First-principles data

DFT-HSE06 predicts that In₂AgSbTe₂ [I4̄m2] has a computed band gap E_g of 0.49 eV.
DD-r2SCANH with spin-orbit coupling gives CaZrB₂O₆ [R3̄] a computed band gap E_g of 8.02 eV.